MACE-MPA-0 (machine-learned potential) gives Ta3WN4 (tantalum tungsten nitride) [C2] an arithmetic mean of the Voigt and Reuss shear moduli of 122.0 GPa, an E_Hill of 324.2 GPa, a highest Γ-point phonon frequency of the simulation cell of 432.1 cm-1, an alloy formation enthalpy from the I41md parent compounds WN and TaN of -13.68 meV/atom, a Poisson's ratio (Hill) of 0.328 and a polycrystalline P-wave velocity of 5.600 km/s.

N12-SX gives the (100) face of InGa2Al3P6 (indium gallium aluminum phosphide) [C2] (5.9 Å thick film) an electron affinity (EA) of 4.8 eV.

r2SCAN predicts that ordered Ge0.5Si0.5O2 [Pmmm] has a formation energy of -2.3 eV per atom.

TM predicts that a neutral oxygen interstitial (O_i) in Ir-Rh compound IrRh8 [I4/mmm] (27-atom cell, Ir-rich growth conditions) (remark: doubtful: it includes the strain energy of another functional's geometry) has a formation energy of 2.0 eV.

r2SCAN gives Li4SiGeS6 [Cm] a directional harmonic mean hole mass ⟨1/mh*⟩⁻¹ of 1.035 m_e, a 50th-percentile optical transition energy of 7.290 eV and an alloy formation enthalpy from the Imm2 parent compounds Li2GeS3 and Li2SiS3 of -1.012 meV/atom.

r2SCAN predicts that a neutral missing calcium atom (VCa) in Ca-La-Rh compound CaLaRh2 [P4/mmm] (periodic cell with 32 atoms) has a mean outward relaxation of the nearest neighbours around the defect of -0.070 Å and a maximum displacement of a host atom from its unrelaxed position of 0.366 Å.

LDA gives the (11-20) face of MgY2S3 (magnesium yttrium sulfide) [P-3m1] (7.6 Å thick film) (remark: doubtful: it includes the strain energy of another functional's geometry) a surface energy of 1.3 J m⁻².

PBEsol predicts that V2Mn3CoSi2 [R3m] has a lowest Γ-point phonon frequency excluding acoustic modes (imaginary reported as negative) of 191.0 cm-1.

SCAN+rVV10 predicts that a neutral missing molybdenum atom (VMo) (site 2 of 4) in W-Mo compound W5Mo7 [P2/m] (periodic cell with 24 atoms) has a near-Fermi-level density of states (DOS, window half-width ≈ 0.4 eV) of 0.534 states/eV per atom.

r2SCAN gives Na2H4NiSe2O10 [P-1] a highest spin magnetic moment among all atomic sites of 1.710 μ_B.

PBEsol predicts that In substituting for Si in CdSiAs2 [P-4m2] (1 in 8) has a near-Fermi-level density of states (DOS, window half-width ≈ 0.4 eV) of 0.256 states/eV per atom.

mBEEF predicts that a neutral oxygen interstitial (O_i) in Ti-W-Cu compound Ti2WCu [P4/mmm] (periodic cell with 32 atoms) has a near-Fermi-level density of states (DOS, window half-width ≈ 0.4 eV) of 0.884 states/eV per atom.